DFT results

DFT (PBEsol) predicts that YScSeS (Cm, #8) has a formation energy of -1.94 eV per atom.